compound  system  functional  remark  electron capture cross section by direct multiphonon emission at 300 K for the defect in charge state +1 [cm²]  electron capture cross section by direct multiphonon emission at 150 K for the defect in charge state +1 [cm²]  electron capture cross section by direct multiphonon emission at 450 K for the defect in charge state +1 [cm²]  electron trapping coefficient at 300 K via direct multiphonon emission, trap charge state +1 prior to capture [cm³/s]  apparent activation energy for thermally activated electron capture, from σn(T) near 300 K, capture at charge +1 [eV]  direct multiphonon hole capture cross-section at 300 K, charge state 0 [cm²]
4H-SiC  Va_C–P_C center, hk configuration on C sites, total magnetic moment 0 μ_B for q = +1 and 1 μ_B for q = 0  HSE06 + one-dimensional multiphonon theory  one charge is never the lowest (negative U); from an extrapolated curve; other routes probably dominate; such values missed their lab check badly, and real capture can be far faster  8.7e-16  1.3e-15  7.6e-16  1.7e-08  -0.01  3e-23